Simulation summary

When the reaction Y-O-H* + Zr(NMe2)4 → Y-O-Zr(NMe2)3* + HNMe2 (next cycle's ligand exchange; following O-H* + YCp3 → O-Y(C5H5)2* + CpH and then O-Y(C5H5)2* + H2O → O-Y(C5H5)(OH)* + CpH and then O-Y(C5H5)(OH)* + H2O → O-Y(OH)2* + CpH; the grafted Y is bonded to three O and one OH of the surface) on α-cristobalite SiO2(101) with 4.9 single silanols per nm² (1.63 nm² cell) is calculated with r²SCAN+rVV10 (remark: a surface group had already gained or lost an atom, unlike in the equation; the starting fragment isn't quite the equation's), the change in zero-point energy from the adsorbed initial state to the transition state is -0.09 eV, the ΔE_ZPE of the TS, referenced to infinitely separated reactants is -0.06 eV, the zero-point energy correction to the adsorption energy before reaction is 0.03 eV and the change in zero-point energy from isolated reactants to isolated products is 0.06 eV.